First-principles data

When H on Sb's site in Al2SbAs in P-4m2 (an ordered alloy, in the growth that favours it most, with chemical potentials relative to the elements of -0.71 eV for H and -0.48 eV for Sb) is calculated with r²SCAN+rVV10 with HSE06 band edges (remark: not checked against measurements), the formation energy with Fermi level at valence band top (charge +2) is 2.03 eV, the formation energy with Fermi level at valence band top (charge +1) is 2.40 eV, the formation energy with Fermi level at valence band top (charge 0) is 2.49 eV, the formation energy with Fermi level at valence band top (charge -1) is 3.99 eV, the formation energy with Fermi level at valence band top (charge -2) is 5.39 eV and the formation energy with Fermi level in mid gap is 2.49 eV.
When tungsten diffusion via vacancies in niobium diboride in P6/mmm, #191 (substitutional on the Nb site, paired with V_Nb) is calculated with PBEsol on r²SCAN geometries (remark: the same calculation in r2SCAN missed its lab check), the activation energy of diffusion at a fixed vacancy concentration is 5.87 eV.